First-principles data

Y3Ni2Ge7 in Cmmm by r2SCAN meta-GGA → ωp 3.99 eV, root-mean-square Fermi velocity 6.38 ×10⁵ m/s, ρλ 20.9 ×10⁻¹⁶ Ω m², minimum unscreened plasma frequency 2.86 eV, highest plasma frequency ωp in any direction 4.95 eV, ρλ product along the best axis 14.0 ×10⁻¹⁶ Ω m²